First-principles data

We ran r²SCAN on Ru at the Σ7 symmetric tilt GB with (321) boundary plane and [-111] rotation axis in fcc Rh (one impurity atom per 0.81 nm²) (remark: only its sign was checked against measurements; the host has moments that may be an artifact) and found that its Rice-Wang change in cleavage work per impurity atom (negative when embrittling), impurity left in place on cleavage is 0.43 eV and its W_sep(segregated) − W_sep(clean), as-cleaved solute position is 0.08 J/m². When As_Si–H complex near the interface of HfO2/SiO2 on Si0.75Ge0.25(001) strained to Si (depth 3.1 Å in Si0.75Ge0.25 from interface 1, upper Si0.75Ge0.25(001)/SiO2 interface) is calculated with HSE (remark: one site in one model), the net magnetic moment (spin only) in charge state +1 is 1 Bohr magnetons and the largest atomic Hirshfeld spin population, on As, charge state +1 is 0.40 Bohr magnetons. We ran HSE on the Cr_Zr defect in monoclinic ZrO2 (charge 0, spin 1, about C1 symmetry, nucleus: O with 1 Cr at 1.79 Å and 2 Zr at 2.25 to 2.27 Å, 1.79 Å from the atom with the most spin) and found that its smallest-magnitude principal value of the ¹⁷O hyperfine tensor is -8.24 MHz, its ¹⁷O HFC principal value Aii (second largest in magnitude) is 8.94 MHz, its largest-magnitude principal value of the ¹⁷O hyperfine tensor is 19.0 MHz and its core correction A1c to the ¹⁷O Fermi-contact hyperfine coupling is -5.15 MHz. We ran transition-state theory on HSE06-D3(BJ)//r2SCAN+rVV10 on the reaction O-Sn(iPr)(NMe2)2* + H2O → O-Sn(iPr)(NMe2)(OH)* + HNMe2 (co-reactant's ligand exchange; following O-H* + Sn(iPr)(NMe2)3 → O-Sn(iPr)(NMe2)2* + HNMe2; the grafted Sn is bonded to one O and two OH of the surface) on hydroxylated β-Ga2O3(010), with 5.8 terminal OH and 5.8 bridging OH per nm² (1.37 nm² cell) (remark: r2SCAN+rVV10 missed its lab check on barriers; a barrierless path may exist; a higher saddle may lie on the way; the barrier may be largely the molecule's release from another site; the products lie above the transition state; the reference surface relaxed to a lower form) and found that its log10 of the rate constant in s⁻¹ from the adsorbed state at 400 °C is 6.5. When Bi migration by the vacancy mechanism in PtAl2 [Fm-3m] (on Al's site, paired with a vacancy of Al) is calculated with PBEsol on r2SCAN geometries (remark: not checked against measurements), the binding energy of the solute–vacancy pair (positive values mean binding) is 0.50 eV. When Sb-doped MgZnO2 (Pmc2₁) with 3.12% of the Zn sites replaced by Sb (6.6×10²⁰ cm⁻³) (ordered-alloy crystal, periodically repeated neutral dopant, fixed undoped r2SCAN cell, mirror-only (m) site, no spin–orbit coupling) is calculated with TASK on r2SCAN geometries (remark: not checked against measurements; another form is close in energy, and other methods may prefer it), the Sb p level center in the CB above the VBM is 5.19 eV, the bottom of the Sb p level in the conduction band (above the valence band edge) is 4.91 eV, the top of the Sb-p-derived conduction-band states above the valence band maximum is 5.74 eV, the occupation of the Sb p-like state in the conduction band is 0.0 % and the share on Sb of the Sb p level in the conduction band is 40 %. We ran ωB97M-V//ωB97X-D3(BJ) on the gas-phase ion-pair formation e⁻ + Sn(OEt)4 → Sn(OEt)3⁻ + OEt⁺ (rearranged) + e⁻ (remark: not checked against measurements) and found that its 0 K thermochemical threshold energy is 6.27 eV. When the gas-phase oxidative addition WCp2 + PH3 → WH(PH2)Cp2 is calculated with PBE0-D3(BJ)//ωB97X-D3(BJ) (remark: the same calculation in ωB97M-V missed its lab check on transition metals' reaction enthalpies; strong spin-orbit coupling is left out), the enthalpy of reaction at 298 K is -172.4 kJ mol⁻¹. We ran PBE0-D3(BJ)//ωB97X-D3(BJ) on the gas-phase formation of RuH(O)F3 and Al(CH3)2F from RuOF4 and AlH(CH3)2 via ligand exchange (remark: not checked against measurements; a far lower saddle may exist) and found that its enthalpy of the singlet transition state relative to the separated reactants at 298 K is -39.4 kJ mol⁻¹. When an O atom (bonded to 3 Al at 1.76 to 1.84 Å; 4.5 Å from the defect's centre; 2.4 Å into the amorphous Al2O3 from the interface) at an O vacancy (charge +2; 4.3 Å into the amorphous Al2O3 from the interface) in a stack of Al2O3 on (001) silicon is calculated with HSE06 ΔSCF (remark: atoms' shifts narrowly missed their lab check; one small model of the interface; includes a wider rearrangement of the stack; an unsure alignment), the O 1s CLS vs. mean BE inside defect-free a-Al2O3 is 0.59 eV. When Be on Ga's site next to O on As's site in zinc-blende GaAs [F-43m] (charge 0, atom: O with 3 Ga at 2.01 Å, part of the defect) is calculated with r2SCAN ΔSCF (remark: such values missed their lab check; one k-point can split like atoms by about 0.3 eV), the O 1s core-level binding energy shift relative to substitutional O on the As site in charge state +1 is -0.20 eV, the O 1s initial-state CLS vs. O_As (q = +1) is -0.27 eV and the final-state component of the O 1s CLS (vs. O_As with q = +1) is 0.07 eV. When a Zn atom (bonded to 4 O; 3.70 Å from the defect) at an O vacancy holding one H (charge -1; as H on metal; the missing O was bonded to 1 In, 1 Ga and 2 Zn; nearest metals Zn at 1.6 Å, Ga at 1.7 Å, Zn at 2.0 Å, In at 2.6 Å and Zn at 3.2 Å) in amorphous InGaZnO_x (In/Ga/Zn molar ratio 4/2/3) is calculated with LAK on r2SCAN geometries (remark: such values missed their lab check; a learned potential made the glass; it may ionize in a larger cell; metals trap two of the electrons, and in HSE06 such forms are almost never as stable as charge +1), the QCC C_Q for Zn-67 is 24.1 MHz.